Simulation summary

When tetragonal Ca2Zn3GaGe4 (calcium zinc gallium germanide) (#115) is calculated with r²SCAN, the average QTAIM atomic volume of Ca is 14.8 Å^3, the average QTAIM atomic volume of Zn is 16.7 Å^3, the average QTAIM atomic volume of Ga is 18.7 Å^3 and the average QTAIM atomic volume of Ge is 24.5 Å^3. When triclinic Ag2AlAsS4 (#1) is calculated with r²SCAN, the average QTAIM atomic volume of Ag is 23.0 Å^3, the average QTAIM atomic volume of Al is 5.4 Å^3, the average QTAIM atomic volume of As is 19.4 Å^3 and the average QTAIM atomic volume of S is 27.6 Å^3. We ran r²SCAN on CaSc2Pt2 (I4/mmm) and found that its average QTAIM atomic volume of Ca is 15.2 Å^3, its average QTAIM atomic volume of Sc is 12.0 Å^3 and its average QTAIM atomic volume of Pt is 36.3 Å^3. When tetragonal Zr2CoZn intermetallic (#123) is calculated with r²SCAN, the average QTAIM atomic volume of Zr is 15.8 Å^3, the average QTAIM atomic volume of Co is 18.9 Å^3 and the average QTAIM atomic volume of Zn is 19.6 Å^3. We ran r²SCAN on Y2Ga8Al (P4/mmm) and found that its average QTAIM atomic volume of Y is 15.4 Å^3, its average QTAIM atomic volume of Ga is 21.6 Å^3 and its average QTAIM atomic volume of Al is 8.4 Å^3. We ran r²SCAN on monoclinic La6Au2S (lanthanum gold sulfide) (#14) and found that its average QTAIM atomic volume of La is 31.4 Å^3, its average QTAIM atomic volume of Au is 38.7 Å^3 and its average QTAIM atomic volume of S is 26.4 Å^3. When hexagonal CuAm3GeS7 (#173) is calculated with r²SCAN, the average QTAIM atomic volume of Cu is 12.6 Å^3, the average QTAIM atomic volume of Am is 20.0 Å^3, the average QTAIM atomic volume of Ge is 11.9 Å^3 and the average QTAIM atomic volume of S is 24.7 Å^3. We ran r²SCAN on tetragonal CaAg4In8 intermetallic (#139) and found that its average QTAIM atomic volume of Ca is 16.5 Å^3, its average QTAIM atomic volume of Ag is 20.9 Å^3 and its average QTAIM atomic volume of In is 24.3 Å^3. When monoclinic CaY3Zr2N6 (calcium yttrium zirconium nitride) (#12) is calculated with r²SCAN, the average QTAIM atomic volume of Ca is 11.1 Å^3, the average QTAIM atomic volume of Y is 12.9 Å^3, the average QTAIM atomic volume of Zr is 11.6 Å^3 and the average QTAIM atomic volume of N is 15.1 Å^3. We ran r²SCAN+U on monoclinic Co2OF3 (#12) and found that its average QTAIM atomic volume of Co is 8.4 Å^3, its average QTAIM atomic volume of O is 12.9 Å^3 and its average QTAIM atomic volume of F is 12.0 Å^3. We ran r²SCAN on cubic Hf3SiO8 (#215) and found that its average QTAIM atomic volume of Hf is 9.7 Å^3, its average QTAIM atomic volume of Si is 2.8 Å^3 and its average QTAIM atomic volume of O is 11.6 Å^3. We ran r²SCAN on rhombohedral Mg7In12Ga intermetallic (#148) and found that its average QTAIM atomic volume of Mg is 8.1 Å^3, its average QTAIM atomic volume of In is 32.4 Å^3 and its average QTAIM atomic volume of Ga is 31.8 Å^3. When orthorhombic Mg2Ni2Ga intermetallic (#71) is calculated with r²SCAN, the average QTAIM atomic volume of Mg is 6.2 Å^3, the average QTAIM atomic volume of Ni is 21.7 Å^3 and the average QTAIM atomic volume of Ga is 19.5 Å^3. We ran r²SCAN on tetragonal Sr2Pd3CuGe4 (strontium palladium copper germanide) (#115) and found that its average QTAIM atomic volume of Sr is 18.2 Å^3, its average QTAIM atomic volume of Pd is 20.7 Å^3, its average QTAIM atomic volume of Cu is 15.8 Å^3 and its average QTAIM atomic volume of Ge is 20.4 Å^3. When Ti2O(PO4)2 (C2/m) is calculated with r²SCAN, the average QTAIM atomic volume of Ti is 6.9 Å^3, the average QTAIM atomic volume of P is 2.7 Å^3 and the average QTAIM atomic volume of O is 14.4 Å^3. We ran r²SCAN on orthorhombic YMnS3 (yttrium manganese sulfide) (#62) and found that its average QTAIM atomic volume of Y is 14.3 Å^3, its average QTAIM atomic volume of Mn is 9.9 Å^3 and its average QTAIM atomic volume of S is 22.9 Å^3. We ran r²SCAN on orthorhombic Sc3Zr3In2 intermetallic (#47) and found that its average QTAIM atomic volume of Sc is 14.3 Å^3, its average QTAIM atomic volume of Zr is 24.0 Å^3 and its average QTAIM atomic volume of In is 33.4 Å^3. We ran r²SCAN on rhombohedral CaLa2Ni9 intermetallic (#160) and found that its average QTAIM atomic volume of Ca is 12.1 Å^3, its average QTAIM atomic volume of La is 19.6 Å^3 and its average QTAIM atomic volume of Ni is 14.0 Å^3. We ran r²SCAN+rVV10 on triclinic magnesium hexafluoroantimonate (#2) and found that its average QTAIM atomic volume of Mg is 4.6 Å^3, its average QTAIM atomic volume of Sb is 8.2 Å^3 and its average QTAIM atomic volume of F is 14.1 Å^3. When monoclinic TiTa3Mo intermetallic (#8) is calculated with r²SCAN, the average QTAIM atomic volume of Ti is 11.2 Å^3, the average QTAIM atomic volume of Ta is 18.5 Å^3 and the average QTAIM atomic volume of Mo is 19.6 Å^3. We ran r²SCAN+rVV10 on orthorhombic tellurium hexafluoride (#62) and found that its average QTAIM atomic volume of Te is 7.5 Å^3 and its average QTAIM atomic volume of F is 14.8 Å^3. We ran r²SCAN on orthorhombic LaNi5In7 intermetallic (#44) and found that its average QTAIM atomic volume of La is 21.6 Å^3, its average QTAIM atomic volume of Ni is 14.9 Å^3 and its average QTAIM atomic volume of In is 19.7 Å^3. When triclinic strontium diselenite (#2) is calculated with r²SCAN, the average QTAIM atomic volume of Sr is 16.6 Å^3, the average QTAIM atomic volume of Se is 16.6 Å^3 and the average QTAIM atomic volume of O is 15.7 Å^3. We ran r²SCAN on monoclinic Sc2Nb intermetallic (#12) and found that its average QTAIM atomic volume of Sc is 15.7 Å^3 and its average QTAIM atomic volume of Nb is 34.3 Å^3. When cubic Pr3Pt3Sb4 (praseodymium platinum antimonide) (#220) is calculated with r²SCAN, the average QTAIM atomic volume of Pr is 20.4 Å^3, the average QTAIM atomic volume of Pt is 24.8 Å^3 and the average QTAIM atomic volume of Sb is 28.4 Å^3. When monoclinic CuNb2Te4 (copper niobium telluride) (#6) is calculated with r²SCAN, the average QTAIM atomic volume of Cu is 16.5 Å^3, the average QTAIM atomic volume of Nb is 15.9 Å^3 and the average QTAIM atomic volume of Te is 31.6 Å^3. We ran r²SCAN on tetragonal Ba2AgIn intermetallic (#123) and found that its average QTAIM atomic volume of Ba is 30.9 Å^3, its average QTAIM atomic volume of Ag is 38.3 Å^3 and its average QTAIM atomic volume of In is 45.4 Å^3. When Ca2Pb3(AsO4)3Cl (P63/m) is calculated with r²SCAN, the average QTAIM atomic volume of Ca is 12.1 Å^3, the average QTAIM atomic volume of Pb is 21.8 Å^3, the average QTAIM atomic volume of As is 7.8 Å^3, the average QTAIM atomic volume of O is 15.2 Å^3 and the average QTAIM atomic volume of Cl is 26.1 Å^3. When tetragonal Sr2AgZn4Al3 intermetallic (#115) is calculated with r²SCAN, the average QTAIM atomic volume of Sr is 19.5 Å^3, the average QTAIM atomic volume of Ag is 23.6 Å^3, the average QTAIM atomic volume of Zn is 23.4 Å^3 and the average QTAIM atomic volume of Al is 18.0 Å^3. When trigonal Ga2TiF6 (gallium titanium fluoride) (#164) is calculated with r²SCAN+U+rVV10, the average QTAIM atomic volume of Ga is 23.1 Å^3, the average QTAIM atomic volume of Ti is 6.5 Å^3 and the average QTAIM atomic volume of F is 15.4 Å^3. We ran r²SCAN on triclinic Ba8Al10O5(BO3)12 (#2) and found that its average QTAIM atomic volume of Ba is 23.9 Å^3, its average QTAIM atomic volume of Al is 3.5 Å^3, its average QTAIM atomic volume of B is 1.6 Å^3 and its average QTAIM atomic volume of O is 16.5 Å^3. When orthorhombic YCoSn2 intermetallic (#63) is calculated with r²SCAN, the average QTAIM atomic volume of Y is 16.4 Å^3, the average QTAIM atomic volume of Co is 16.4 Å^3 and the average QTAIM atomic volume of Sn is 25.0 Å^3.